DFT results

With DFT-r2SCAN, we obtain for Ag2Sr3O5 [I-4m2] (temperature: 300) (remark: without scattering by electrons; metallic, and in good metals electrons carry most of the heat; the lattice part leaves out scattering by electrons, so may be too high) a phonon thermal conductivity κ_ph in the direction where it is highest, from the Boltzmann equation with r2SCAN at 300 K of 4.09 W/(m·K), a lattice contribution to the thermal conductivity at 300 K (directional average, single isotope per element, r2SCAN + BTE) of 3.22 W/(m·K), a lattice thermal conductivity along the a axis at 300 K from the Boltzmann transport equation with r2SCAN of 4.09 W/(m·K), a phonon thermal conductivity along b at 300 K from r²SCAN Boltzmann transport calculations of 4.09 W/(m·K) and a c-axis κ_lat at 300 K from first-principles Boltzmann transport (r²SCAN) of 1.47 W/(m·K).
Calculations on Cu2ZnSiTeSe3 [P1] (temperature: 600, bands: hse06, carriers: electrons, doping: 19) with perturbation theory (r2SCAN) yield an ε_∞ (AMSET input) of 9.0.
Calculations on Na2PdS2 [Cmc21] with r2SCAN+rVV10 yield a D_calc of 3.67 g cm⁻³, a ΔE vs. competing phases of -21 meV atom⁻¹ and a cohesive energy (E_coh) of 3.56 eV per atom.
With DFT-r2SCAN, we obtain for Fe6BP [C2] a G of 77 GPa and a modulus of elasticity in tension of 204 GPa.
Calculations on the Pd3Nb13 (001) surface [Amm2] with DFT-r2SCAN yield a surface energy γ of 2.2 J/m².
Calculations on AgZnGaS3 [Cm] with an optimally tuned hybrid (PBE-based, with a spin-orbit correction) yield a computed band gap indirectness (E_dir − E_g) from the optimally tuned hybrid of 0.04 eV.
Calculations on Al4CdAs4S [R3m] with HSE06, on the structure from r2SCAN yield an electronic contribution to the relative permittivity at the HSE06 level of 7.55.
Calculations on RbO6 [C2/c] with DFT-r2SCAN yield a max. atomic moment of 0.49 μ_B, a magnetization of 0.00 T and a ferromagnetic stabilization energy relative to the lowest competing magnetic order of -7 meV per magnetic atom.
Calculations on Al2Ca3Si3O12 [Ia-3d] with DFT-HSE06 yield a computed band-gap energy of 7.1 eV.
Calculations on ZnZr2N [P6_3/mmc] with DFT-r2SCAN yield a D_calc of 6.67 g cm⁻³, a ΔE vs. competing phases of 113 meV atom⁻¹, a cohesive energy (E_coh) of 5.47 eV per atom and a DOS at E_F of 0.38 per eV per atom.
Calculations on Mn2YO5 [Pbam] with DFT-r2SCAN yield a Λ at κ_cum/κ_L = 0.5 (r2SCAN phonon BTE, 300 K) of 87.4 nm and a 4-phonon to total scattering rate ratio for heat-carrying modes (phonon BTE, r2SCAN, 300 K) of 2.6 %.
With DFT-HSE06, we obtain for CuAlSeS [I212121] a computed band-gap energy of 2.7 eV.